Crystal; Symmetry; Theory; Heat of formation [eV/atom]
AlTi₄CN₂; P3m1, No. 156; LAK; -1.31
Ga₆P₃SbAs₂; Pm, No. 6; r²SCAN; -0.42
InGa4P5; R3m; PBEsol; -0.34
BaSeS₃; P2₁/m, No. 11; PET-OMat-S (machine-learned potential); -0.81